Calculated properties

orthorhombic As₂Fe₅Sb₂ (space group Imm2) by DFT (PBEsol) → net spin moment 0.81 Bohr magnetons per atom
(001) monoclinic intermetallic RhNi₅Cu₆ surface (space group P2/m), 18.4 Å thin film by DFT (PBEsol) → net spin moment 0.12 Bohr magnetons per atom
(110) tetragonal intermetallic V₄Ru₃Co surface (space group P4/mmm), 10.5 Å thin film by DFT (PBEsol) → net spin moment 0.03 Bohr magnetons per atom
cubic Fe₉SSe₇ (space group F4̄3m) by SOGGA (remark: doubtful) → net spin moment 0.76 Bohr magnetons per atom